{"compound": "trigonal ZnPd2Y3", "space_group": "P-3m1, no. 164", "system": "point defect v(Y) (q = 0) (next to 7 Pd, 6 Y and 1 Zn), 36-site supercell, all Δμ = 0 relative to the elemental phases", "method": "GAM", "remark": "doubtful: it includes the strain energy of another functional's geometry", "defect formation enthalpy ΔHf [eV]": 2.2}
{"compound": "pyrite-type GeN2 (0 0 1) surface", "system": "7.0 Å thick layer", "method": "DFT (r2SCAN)", "electron affinity χ [eV]": 3.8}